Simulation summary

formula; system; method; remark; adsorption energy (negative if bound) [eV]
Si(NMe2)4 adsorbed on α-cristobalite SiO2(101) with 4.9 single silanols per nm²; coverage 0.61 per nm², intact; HSE06-D3//r2SCAN+rVV10; the same calculation in r2SCAN+rVV10 missed its lab check; -0.99